Simulation summary

formula & space group & system & functional & remark & result & experiment \\
\hline
orthorhombic ZrTiNi$_2$InSb & Fdd2 & - & r2SCAN+rVV10 & doubtful: it includes the strain energy of another functional's geometry & formation energy referenced to the I-42d phases of Ti$_2$Ni$_2$InSb and Zr$_2$Ni$_2$InSb 16.33 meV per atom & - \\
BaAg2InSe4 & I-42m & (100) surface, 7.2 Å film & HSE06 & - & DOS near E$_F$ (about ±0.2 eV) 0.590 states/eV per atom & - \\
monoclinic ordered Mg$_{0.5}$Zn$_{1.5}$SiO$_4$ & C2 & neutral zinc vacancy (site 1 of 2), 28 atoms per supercell, pure elements as reference & PBEsol & - & defect formation enthalpy ΔH$_f$ 6.41 eV & - \\
tetragonal HfTaGe & P4/nmm & - & MGGAC & - & calculated E$_g$ 0.00 eV & - \\
monoclinic ordered HfSe$_{1.5}$Te$_{0.5}$ & C2/m & neutral interstitial oxygen, 24-atom supercell & rVV10 & - & DOS near E$_F$ (about ±0.4 eV) 0.118 states/eV per atom & - \\
V$_2$MnPd$_8$ & - & (100)-oriented film, thickness t ≈ 13 Å (ordered-cell indices), Ni substitution at the outermost Pd sites & r2SCAN & doubtful & DOS near E$_F$ (about ±0.2 eV) 0.730 states/eV per atom; spin polarization around the Fermi energy 39.08 %; highest spin moment of any atom 4.253 μ_B & - \\
RbTl2TaSe4 & I-42m & - & LDA & - & calculated E$_g$ 1.88 eV & - \\
Hf3Ta3NbC7 & I4mm & P substituting for C (site 1 of 7), 7.14% P & BEEF-vdW & - & DOS near E$_F$ (about ±0.4 eV) 0.286 states/eV per atom & - \\
tetragonal ordered Mg$_{0.8}$Zn$_{0.2}$Cu & P4/mmm & neutral magnesium antisite on the zinc site, 40-atom supercell & r2SCAN & - & mean radial shift ⟨Δr⟩ of the defect's first neighbours (negative if inward) 0.102 Å; largest displacement of a host atom 0.103 Å & - \\
AuInSn & F-43m & (110) surface, 4.7 Å film & SCAN+rVV10 & - & electron work function 4.43 eV & - \\
LaPt3Al2 & Cmcm & (110) surface, 12.7 Å film & rev-vdW-DF2 & doubtful: it includes the strain energy of another functional's geometry & surface energy γ 1.73 J/m2 & - \\
orthorhombic TiNb$_2$Ge & Cmcm & - & r2SCAN+D3(BJ)-ATM & - & DOS near E$_F$ (about ±0.4 eV) 0.746 states/eV per atom; formation energy referenced to the Cmcm phases of Ti$_3$Ge and Nb$_3$Ge 61.79 meV per atom & - \\
orthorhombic CoPd$_5$HfGe$_4$ & Amm2 & - & AM05 & - & DOS near E$_F$ (about ±0.4 eV) 0.458 states/eV per atom & - \\
triclinic Na$_2$Ba$_2$UO$_2$S$_4$ & P-1 & oxygen-site phosphorus, 1 in every 6 substituted & DD-r2SCANH & doubtful & calculated largest spacing between adjacent energy levels near the Fermi level 1.907 eV & - \\
tetragonal CrPt$_2$Al & P4/mmm & - & HSE06 & - & ΔE$_f$ -0.84 eV/atom & - \\
tetragonal ordered PuAs$_{0.5}$P$_{0.5}$ & P4/mmm & - & r2SCAN & - & magnetic moment per atom 2.50 μB/atom & - \\
hexagonal VNiGe & P6$_3$mc & vanadium-site chromium, 1 in every 12 substituted & PBEsol & doubtful: the cells may be in different spin or electronic states, so their differences needn't come from the stated change & DOS near E$_F$ (about ±0.4 eV) 0.957 states/eV per atom; spin polarization around the Fermi energy -0.03 %; total magnetic moment per cell 1.458 μ_B & - \\
monoclinic Cu$_2$CoSiO$_5$ & C2/m & neutral silicon antisite on the cobalt site, 36-atom supercell & PBEsol & doubtful: the moment doesn't fit the electron count, so bands are partly filled on this k-mesh & DOS near E$_F$ (about ±0.4 eV) 0.452 states/eV per atom; spin polarization around the Fermi energy -44.01 %; total magnetic moment per cell 14.71 μ_B; highest spin moment of any atom 2.562 μ_B & - \\
trigonal NiBiTe(11-20) surface & P3m1 & 4.0 Å slab & LDA & doubtful & DOS near E$_F$ (about ±0.2 eV) 0.897 states/eV per atom & - \\
hexagonal ZrMoN$_2$ & P-6m2 & nitrogen-site fluorine (next to 3 Mo and 2 Zr), 1 in every 16 substituted & r2SCAN & - & lattice constant a 3.722 Å; lattice parameter c 4.413 Å; mean dopant-site bond length (CN = 5) 2.637 Å; volume change per atom 3.308 % & - \\
cubic ScZrRh$_2$(110) surface & Fm-3m & 9.1 Å slab & PBEsol & - & surface energy γ 1.61 J/m2 & - \\
Cs2MoBr6 & Fm-3m & Al substituting for Mo, 1 in 4 & r2SCAN & - & lattice constant a 10.81 Å; mean dopant-site bond length (CN = 6) 2.535 Å; volume change per atom -0.025 % & - \\
Sr3Sn12P2Se13 & P1 & close pair & vdW-DF3-opt1 & doubtful: it includes the strain energy of another functional's geometry & pair interaction energy E$_{int}$ (negative values indicate attraction) -0.126 eV & - \\
orthorhombic V$_6$Al$_2$C & Immm & - & PBEsol & - & DOS near E$_F$ (about ±0.4 eV) 0.774 states/eV per atom & - \\
9R-barium ruthenate & R-3m & - & optPBE-vdW & - & DOS near E$_F$ (about ±0.4 eV) 0.611 states/eV per atom & - \\
Au2Cu2Sn & I4mm & Cd substituting for Au (10-fold site), 1 in 10 & PBEsol & - & DOS near E$_F$ (about ±0.4 eV) 0.294 states/eV per atom & - \\
gamma2-Mn$_5$Al$_8$ & - & - & HSE06 & doubtful & ΔE$_f$ -0.03 eV/atom & formation enthalpy -40.8 kcal/mol (298 K) \\
monoclinic KHfO$_3$ & C2/m & - & HSE06 & - & V/N 14.3 Å^3/atom & - \\
tetragonal SrCuSF & P4/nmm & - & HSE06 & - & ΔE$_f$ -2.25 eV/atom & - \\
TiF & R-3m & - & r2SCAN+D3(BJ) & - & lattice constant a 2.945 Å; lattice parameter c 20.58 Å; crystallographic density D$_x$ 4.311 g/cm^3; mean NN distance 2.091 Å; average interlayer spacing 6.859 Å & - \\
Ba6PtS5 & C2/m & - & DSH & - & calculated largest spacing between adjacent energy levels near the Fermi level 3.918 eV; calculated energy of the lowest unoccupied state relative to the highest occupied state 3.918 eV & - \\
Hf2NbCN2 & I4mm & Zr substituting for Hf (next to 4 C and 2 N), 1 in 10 & TM & doubtful: it includes the strain energy of another functional's geometry & ΔE$_{sub}$ 0.20 eV & - \\